First-principles data

C-type Y2O3, Si_Y–V_O, charge state +1, at the Y site coordinated by 6 O at 2.25–2.33 Å
functional: r2SCAN meta-GGA
remark: such values missed their lab check, which had only other elements
ΔEB(Y 3d) w.r.t. perfect bulk (initial-state approx., 1 atom, 2.9 Å from defect center): 0.29 eV
ΔEB(Y 3d) w.r.t. perfect bulk (initial-state approx., 1 atom, 3.0 Å from defect center): 0.37 eV
ΔEB(Y 3d) w.r.t. perfect bulk (initial-state approx., 1 atom, 3.1 Å from defect center): 0.58 eV
ΔEB(Y 3d) w.r.t. perfect bulk (initial-state approx., 1 atom, 3.7 Å from defect center): 0.46 eV
yttrium 3d initial-state core-level shift (CLS) in binding energy with respect to the pristine crystal, for the one atom with the lower value among 2 inequivalent types 3.9 Å from the center of the defect: 0.13 eV
initial-state Y 3d core-level shift (CLS, binding-energy scale) from pristine bulk for one atom in the shell 3.9 Å from the defect center, higher in value of the shell's 2 site classes: 0.45 eV